Calculated properties

Task: estimate the r²SCAN result for Ag2CdSnSe4 (space group No. 6).
Answer: theoretical density 5.600 g/cm^3, average nearest-neighbor distance 2.572 Å, length of lattice vector a 7.064 Å, b lattice parameter 4.227 Å, c lattice constant 7.574 Å and angle between the a and c axes of the conventional cell 90.41 °
In experiments on Ag2CdSnSe4 (orthorhombic, Cmc21), the density is 5.821 g/cm³ (calculated from X-ray lattice parameters).

Task: estimate the r2SCAN+D3(BJ) result for Sr2TeBr2 (space group R-3m) (+2.25% uniaxial strain along [0001]).
Answer: lowest q = 0 optical phonon frequency ν_opt (minus sign if imaginary) 53.29 cm⁻¹